oxygen interstitial in an amorphous HfO2 capacitor stack with TiN(001) electrodes and 5.2 additional O atoms per nm², 2.3 Å deep in the electrode from interface 1, areal density 8.6×10¹³ cm⁻²
functional: LAK
remark: one site in one model; the defect moves or rebonds away from this site; not checked against measurements
defect formation energy at the electrode Fermi level, referenced to O2 molecules: 0.62 eV